DFT results

Calculations on neutral V<sub>Cu</sub> in Ti<sub>3</sub>Cu<sub>2</sub>Ag [P4/nmm] (μ_Cu at the Cu-rich limit) with r2SCAN meta-GGA yield a ΔE<sub>f</sub> of 1.2 eV.
Calculations on TlDySe2 [R-3m] with HSE06+D3 (remark: 4f moments left out) yield a magnetic moment of 0.0 Bohr magnetons per atom.
With r2SCAN meta-GGA, we obtain for TmAu3 [I4/mmm] (remark: 4f moments left out) a magnetic moment of 0.0 Bohr magnetons per atom.
With r2SCAN meta-GGA, we obtain for a CdBe<sub>2</sub>Se<sub>3</sub>(100) slab [Fdd2] a valence band maximum below the vacuum level of 6.1 eV.
Calculations on LiSiSe<sub>2</sub> [P-1] with r2SCAN meta-GGA yield a magnetic moment of 0.0 Bohr magnetons per atom.
With r2SCAN meta-GGA, we obtain for a CuAl<sub>3</sub>PN<sub>5</sub>(111) slab [P-42<sub>1</sub>m] (remark: may be polar) a surface energy γ of 2.5 J m-2.
With r2SCANh, we obtain for Na<sub>2</sub>Ba<sub>7</sub>Si<sub>2</sub>S<sub>7</sub> [P2<sub>1</sub>/m] a computed smallest direct band-gap energy E<sub>g</sub>,dir of 2.17 eV, a computed band gap including spin-orbit coupling of 2.13 eV, a density of 3.71 g/cm^3 and an energy relative to the most stable decomposition products of 40 meV/atom.
With r2SCAN+U, we obtain for GdCu<sub>31</sub>O<sub>48</sub> [R3] a G-modulus of 89 GPa and a modulus of elasticity in tension of 232 GPa.
With r2SCAN meta-GGA, we obtain for Sc<sub>2</sub>ZrTi<sub>2</sub>N<sub>5</sub> [Immm] (non-spin-polarized) a mean atomic volume of 11 Å³/atom.
With HSE06+D3, we obtain for HfTi<sub>6</sub>S<sub>14</sub> [R-3] a density of 3.58 g/cm^3 and an energy relative to the most stable decomposition products of 53 meV/atom.
With r2SCAN meta-GGA, we obtain for a LaMgCo<sub>4</sub>(110) slab [F-43m] a workfunction of 3.2 eV.
Calculations on a NiAsSe(001) slab [Pmn2<sub>1</sub>] (non-spin-polarized) with r2SCAN+rVV10 yield a surface energy γ of 0.8 J m-2.
Calculations on Hf<sub>3</sub>Pt [Pm-3n] with r2SCAN meta-GGA yield a bulk elastic modulus of 152 GPa.
With r2SCAN meta-GGA, we obtain for MoReOsC [P3m1] a magnetic moment of 0.0 Bohr magnetons per atom.
With HSE06 hybrid DFT, we obtain for Zn<sub>2</sub>PCl [P-3m1] a computed energy band gap of 0.2 eV.
With r2SCAN meta-GGA, we obtain for a Zr<sub>30</sub>Ag<sub>5</sub>In<sub>12</sub>Ga(110) slab [I422] a surface energy γ of 1.5 J m-2.
With RPBE, we obtain for the (100) surface of PdSbTe [P213] a ΔE_H (RPBE) of 0.36 eV, a ΔE_S (RPBE) of 0.49 eV and a ΔE_H* − ΔE_S* (RPBE) of -0.13 eV.
With HSE06 hybrid DFT, we obtain for Zn<sub>8</sub>P<sub>2</sub>SeS<sub>3</sub>Br<sub>2</sub> [P1] a mean atomic volume of 22 Å³/atom.
With r2SCAN+rVV10, we obtain for neutral V<sub>Ge</sub> in Ba<sub>3</sub>GeTe<sub>5</sub> [I4/mcm] a vacancy-induced change in total magnetic moment of 0.00 Bohr magnetons.
With r2SCAN, from the Fermi surface, we obtain for hexagonal Laves phase zirconium dialuminide a mean plasma frequency of 1.98 eV.
Calculations on Y<sub>5</sub>Zr<sub>2</sub>N<sub>6</sub>F<sub>2</sub> [R-3m] with r2SCAN meta-GGA yield a magnetic moment of 0.0 Bohr magnetons per atom.
Calculations on interstitial H in K3GePo3 [C2/c] with r2SCAN+rVV10, against HSE06's band edges yield a donor depth below E<sub>c</sub> of 0.30 eV, an acceptor ionisation energy (E<sub>A</sub> − E<sub>V</sub>) of 1.01 eV and a distance of the deepest charge transition level from the closer band edge of 0.30 eV.
Calculations on GaAl(BO<sub>3</sub>)<sub>2</sub> [Cc] with r2SCAN meta-GGA yield a bulk elastic modulus of 67 GPa.
Calculations on gadolinium(III) oxide [P6<sub>3</sub>mc] with r2SCAN+rVV10 yield a density of 8.53 g/cm^3, an energy relative to the most stable decomposition products of 89 meV/atom and a cohesion energy of 7.10 eV/atom. In the lab, Gd2O3 (cubic, Ia-3) shows a density of 7.41 g/cm³.
Calculations on ScHf2IrGe2 [Cmcm] with r2SCAN meta-GGA yield a density of 11.03 g/cm^3, an energy relative to the most stable decomposition products of 27 meV/atom, a cohesion energy of 6.15 eV/atom and a Fermi-level density of states of 0.50 per eV per atom.
Calculations on a FeNi<sub>6</sub>Al(112) slab [P4/mmm] with r2SCAN meta-GGA (remark: on (112), O next to Al and Ni, H to Ni) yield an energy of dissociatively adsorbed H<sub>2</sub>O with adjacent fragments, using the r²SCAN functional of -1.47 eV.
With HSE06 hybrid DFT, we obtain for Dy<sub>6</sub>H<sub>8</sub>O<sub>3</sub>Cl<sub>4</sub> [P3m1] (remark: 4f levels left out) a computed smallest direct band-gap energy E<sub>g</sub>,dir of 2.91 eV.
With r2SCAN meta-GGA, we obtain for Cs<sub>3</sub>MoO<sub>5</sub> [I4/mmm] a computed energy band gap of 2.4 eV.
With HSE06 hybrid DFT, we obtain for Rh<sub>4</sub>Zr<sub>3</sub>Te<sub>4</sub> [P-43m] a computed energy band gap of 1.4 eV.
With r2SCAN meta-GGA, we obtain for Cu<sub>2</sub>Mg<sub>10</sub>Zn<sub>13</sub>Te<sub>24</sub> [Pm] a density of 4.87 g/cm^3 and a cohesion energy of 2.71 eV/atom.
Calculations on Ta<sub>2</sub>VC<sub>3</sub> [P-3m1] with r2SCAN meta-GGA yield a maximum on-site magnetic moment of 0.69 Bohr magnetons, a magnetisation μ<sub>0M</sub> of 0.00 T, a magnitude of the spin polarization at the Fermi level of 0.00 % and a FM stabilisation energy against the most favourable competing order of -26 meV per magnetic atom.
With r2SCAN meta-GGA, we obtain for a Nb<sub>3</sub>ReOs(11-23) slab [R-3m] a surface energy γ of 3.1 J m-2.